First-principles data

When barium zirconium selenide (BaZrSe$_3$) [Pm$\bar{3}$m] is calculated with DFT-PBEsol, the average volume per atom is 28.1 Å^3/atom.
When Au1 Li1 Nb1 [Cmme] is calculated with HISS, the average volume per atom is 17.0 Å^3/atom.